Calculated properties

| compound | space group | case | functional | remark | result |
|---|---|---|---|---|---|
| C$_2$H$_4$_ad → 2 CH$_2$_ad on Rh(111) | - | - | optB88-vdW//rev-vdW-DF2 | the same calculation in rev-vdW-DF2 missed its lab check | activation barrier from the adsorbed reactant 1.32 eV; energy of the transition state relative to the gas-phase reactant 0.09 eV |
| HBr-dosed m-HfO$_2$(-111), initially clean, at an uptake of 1.5 HBr nm⁻² | - | reaction HBr(g) → HBr(surface, split or whole), surface unit cell of 1.31 nm² | rev-vdW-DF2//r2SCAN+rVV10 | not checked against measurements | mean reaction energy (from zero up to this coverage) -1.96 eV; mean reaction energy (from 0.8 per nm² up to this coverage) -1.94 eV |
| beta-Ga$_2$O$_3$ | - | native gallium interstitial paired with magnesium at the gallium position (Ga$_\text{i}$–Mg$_\text{Ga}$), charge +2, on the Ga site with 4 O at 1.84 to 1.87 Å and the Ga site with 6 O at 1.94 to 2.07 Å, atom: Ga with 4 O at 1.76 to 1.89 Å and 1 Mg at 2.55 Å, part of the defect | HSE06 ΔSCF on r2SCAN geometries | such values missed their lab check, which had only other elements | core-level Ga 2p binding-energy shift (relative to the mean over Ga's sites in the perfect crystal) 1.34 eV |
| wurtzite AlN | - | gadolinium at the aluminum position (Gd$_\text{Al}$), uncharged defects, mean over crystal directions | HSE06 (partly with r2SCAN force constants) + T-matrix and Boltzmann transport | the same calculation in r2SCAN missed its lab check | lattice thermal conductivity at 300 K (1e17 defects/cm³) 336 W/(m K); lattice thermal conductivity at 300 K (1e18 defects/cm³) 314 W/(m K); lattice thermal conductivity at 300 K (1e19 defects/cm³) 242 W/(m K); lattice thermal conductivity at 300 K (1e20 defects/cm³) 113 W/(m K); lattice thermal conductivity at 300 K (1e21 defects/cm³) 29.7 W/(m K) |
| cubic InP | F-43m, cubic | aluminum on an indium site at a coherent twin boundary (CTB) on (111), twinned by rotation, not reflection, net charge 0 | r2SCAN (VASP) | - | relaxation volume (far from the fault) -13.5 Å³ |
| carbon-bridged OSG (SiCOH) with bridging CH$_2$:O = 1:3 (model Si$_{32}$C$_{16}$O$_{48}$H$_{32}$) | - | reaction Si-O + HBr → Si-Br + H-O of one molecule with one Si-O bond, one representative site, d(Si–O) = 1.6 Å, ∠Si–O–Si = 158°, attacked Si bound to 4 O, leaving O to 2 Si | r2SCAN+rVV10 | this method missed its lab check on reaction energies; the glass is a bond-switching model; the attacked bond doesn't fully break | reaction energy (from the free gas and the empty glass, negative if favourable) 1.17 eV |
| HCl adsorbed on bare Mo(110) | - | coverage 0.89 per nm², intact | rev-vdW-DF2 | the same calculation in r2SCAN+rVV10 missed its lab check; at best metastable, as a reacted form is lower in r2SCAN+rVV10 | adsorption energy (negative if bound) -0.36 eV |
| amorphous Si3N4 with 4.3 NH2 and 4.3 NH per nm² | - | reaction NH2* + toluidine → C7H8N* + NH3 (toluidine = p-toluidine), 1.16 nm² cell, gas at 10 Pa | transition-state theory on HSE06-D3(BJ)//r2SCAN+rVV10 | r2SCAN+rVV10 missed its lab check on sticking probabilities; crowded by its periodic images; its edge-sharing tetrahedra may be unusually reactive; one patch of a glass that a learned potential made; the slab has a lower form; with estimated vibrations | log10 of the rate constant of the reaction from the adsorbed state in s⁻¹ (250 °C) -5.2 |
| gas-phase ligand exchange Ni(CH2CHCH2)Cp + AlCl3 → NiCpCl + Al(CH2CHCH2)Cl2 | - | - | ωB97X-D3(BJ) | - | Ni-C distance (reacting bond in the first reactant) 1.94 Å; Ni-C Mayer bond order (reacting bond in the first reactant) 1.96; Hirshfeld charge on the Ni in the first reactant 0.10 e; Al-Cl distance (reacting bond in the second reactant) 2.07 Å; Al-Cl Mayer bond order (reacting bond in the second reactant) 1.27; Hirshfeld charge on the Al in the second reactant 0.54 e |
| second transition state in the aqueous cleavage of the B-O bond of BF2-OSi(OH)3 (a cluster model of borosilicate glass) by F⁻ | - | 3 further explicit waters, etchant at 1 mol/L, associative path; at this point: H transfer | B3LYP-D4/C-PCM | - | B-O distance (bond to the leaving group) 1.472 Å; magnitude of the imaginary frequency 320 cm-1 |
| amorphous In-Zn mixed oxide with a molar In-to-Zn ratio of 5:1 | - | O atom (bonded to 3 In and 1 Zn; 3.10 Å from the defect) at an O vacancy (charge +2; the missing O was bonded to 4 In; nearest metals In at 2.1 Å, In at 2.2 Å, In at 2.3 Å, In at 2.3 Å and In at 3.4 Å) | LAK on r2SCAN geometries | such values missed their lab check; a learned potential made the glass; includes a lasting rearrangement of the glass | quadrupole coupling C_Q of ¹⁷O 5.51 MHz |
| 3C-SiC | F-43m, cubic | boron interstitial (B$_\text{i}$), charge +1, defect conc. 1E20 cm-3, w/o free-carrier scattering | PBEsol (partly with r2SCAN force constants) + T-matrix and Boltzmann transport | the same calculation in r2SCAN missed its lab check on dopants that give free carriers; the defect's scattering is probably a little low; may not be converged in the phonon mesh; from a small supercell, whose images affect the defect strongly | lattice thermal conductivity at 300 K (free paths limited by boundaries to 20 nm) 29.2 W/(m K); lattice thermal conductivity at 300 K (free paths limited by boundaries to 100 nm) 67.8 W/(m K); lattice thermal conductivity at 300 K (free paths limited by boundaries to 1000 nm) 143 W/(m K) |
| the gas-phase dissociation Hf(O)H → HfH + O | - | - | PBE0-D3(BJ)//ωB97X-D3(BJ) | not checked against measurements | bond dissociation energy at 0 K 7.83 eV |
| hydroxylated hexagonal La$_2$O$_3$(0001) (10.0 OH/nm²) | - | surface O atom (bonded to 3 La, and to Mo of the adsorbate; 0.7 Å below the adsorbate-free surface's top heavy atom) beside the adsorbed product of the step O-H* + MoO2Cl2 → O-MoO2Cl* + HCl, at a coverage of 0.83/nm² | PBEsol ΔSCF on r2SCAN+rVV10 geometries | its lab check passed, but had no case like this; one of several forms of this termination; the surface is metastable, as it has a lower form; the substrate's O line converged slowly; the product may have lower forms; a little less sure, as it converged slowly | core-level O 1s binding-energy shift (relative to the substrate's own line) 1.87 eV |
| chlorine incorporated in place of oxygen in an amorphous oxide of In, Ga and Zn in the atomic ratio 2:1:2 | - | charge -1, as a chloride ion, with two electrons trapped near it, with Cl bonded to Zn at 2.35 Å, Ga at 2.45 Å, Zn at 2.53 Å, In at 2.82 Å | DFT (r2SCAN) | a learned potential made the glass; in a larger cell the conduction band may take its electrons | highest harmonic wavenumber of the defect's atoms, with the host held 238 cm-1; Bader charge of that Cl -0.67 e |
| gas-phase reaction e + GeH$_2$(GeH$_3$) → GeH$_2$⁺ + GeH$_3$ + 2e (dissociative ionization, cation as a weakly bound fragment complex) | - | - | B2GP-PLYP-D3(BJ)//ωB97X-D3(BJ) | not checked against measurements | thermochemical threshold energy at 0 K 10.75 eV |
| Si(100)-(2×1) with one OH and one H on each dimer, all OH on the same side of the dimer row, after replacing 0.8 OH per nm² by F | - | removal of one surface atom as SiF(g), surface unit cell of 1.18 nm² | HSE06//r2SCAN+rVV10 | not checked against measurements; an upper bound | removal energy (at the easiest site found, with any ligands taken from the surface) 6.15 eV |
| isolated neutral F–Rb atom pair | - | classical trajectories on the repulsive branch of the lowest potential curve found, at the stated c.m. energy | scalar-relativistic PBE0 | not checked against measurements | momentum-transfer cross section (at 100 eV) 2.75 Å²; momentum-transfer cross section (at 300 eV) 1.66 Å²; momentum-transfer cross section (at 1000 eV) 0.811 Å²; momentum-transfer cross section (at 3000 eV) 0.363 Å² |
| InGaZnO$_4$ (amorphous, quench rate = 3 K/ps) | - | Ga atom (bonded to 4 O; 3.53 Å from the defect) at an O vacancy holding one H (charge +1; as H on metal; the missing O was bonded to 2 In and 1 Ga; nearest metals Ga at 1.8 Å, In at 2.0 Å, In at 2.4 Å, Zn at 3.2 Å and Zn at 3.3 Å) | HSE06 on r2SCAN geometries | such values missed their lab check; a learned potential made the glass | quadrupole coupling C_Q of ⁷¹Ga 23.3 MHz |
| Sn–O bond cleavage in Sn(OH)$_3$-OSn(OH)$_3$ (a cluster model of SnO$_2$) by HF in aqueous solution | - | microsolvated by 4 extra waters, 1 mol/L etchant, metal binds the entering ligand first | B3LYP-D4/C-PCM | this method missed its lab check; the metal has fewer neighbors than in many solids, so may react far more easily than its film; the metal may hold too few waters; ωB97M-V's barriers on metals are below measured ones; forms with a further bridge, which can be much lower, were left out | Gibbs energy rise at 25 °C (between the two points that set ωB97M-V's barrier) 57.8 kJ/mol |
| amorphous phase of In-Ga-Zn-O with 4:2:3 cation stoichiometry | - | In atom (bonded to 5 O; 3.51 Å from the defect) at an O vacancy (charge +2; the missing O was bonded to 1 Ga and 2 Zn; nearest metals Zn at 2.0 Å, Ga at 2.1 Å, Zn at 2.3 Å, In at 3.5 Å and Ga at 3.6 Å) | DFT (r2SCAN) | not checked against measurements; a learned potential made the glass; without the cell's charged background, about 0.2 eV higher per unit of positive charge; with the core hole its sign may differ | initial-state In 1s binding-energy shift (relative to its element's mean in the defect-free film) 0.24 eV; initial-state In 1s binding-energy shift (relative to the same atom without the defect) 0.33 eV |
| glassy SiO$_2$ | - | reaction Si-O + H2O → Si-OH + H-O of one molecule with one Si-O bond, one representative site, d(Si–O) = 1.62 Å, ∠Si–O–Si = 128°, attacked Si bound to 4 O, leaving O to 2 Si | r2SCAN+rVV10 | this method missed its lab check on reaction energies; a learned potential made the glass | reaction energy (from the free gas and the empty glass, negative if favourable) 0.52 eV |
| cubic Al | Fm-3m, cubic | fluorine interstitial (F$_\text{i}$), p(F$_2$) = 1 bar, compound formation neglected | RPBE on rescaled r2SCAN geometries | not checked against measurements; beyond the dilute limit, so only a formal value | log10 of the solubility in F atoms per host atom (100 °C) 19.7; log10 of the solubility in F atoms per host atom (400 °C) 9.3; log10 of the solubility in F atoms per host atom (800 °C) 4.6 |
| NH$_2$ on O-precovered Ir(111) (7.8 O/nm²) | - | 1.03 nm² surface supercell | r2SCAN+rVV10//rev-vdW-DF2 | the same calculation in rev-vdW-DF2 missed its lab check on clean surfaces | formation energy (against NH3(g) and H2(g)) 0.28 eV; change in adsorption energy from the clean surface (positive if weaker) 0.88 eV |